Ba3S8Sn2Sr (C2, #5) by PBEsol → formation energy from the elements -1.5 eV atom⁻¹
Ru5Ge (P2/m), +2% uniaxial strain along [010] by HISS → average volume per atom 13 Å³ per atom
KNdTe2 (R-3m, #166) by PBEsol → net spin moment 0.8 μ_B/atom
AgGaHg2S4 (I-42m, #121) by HSE06 → calculated band gap Eg 1.2 eV
AlIn2O6Sc (C2/m, #12) by HSE06 → calculated band gap Eg 3.2 eV
Au2CoNiSn8 (I4/mmm, #139) by HSE06 → formation energy from the elements 0.0 eV atom⁻¹
B3Rh2 (P63/mmc, #194) by r2SCAN → D(E) averaged from about 0.2 eV below to about 0.2 eV above EF 0.408 states/eV per atom
C3HfW2 (P-3m1, #164) by SevenNet-l3i5 (machine-learned potential) → formation energy from the elements -0.3 eV atom⁻¹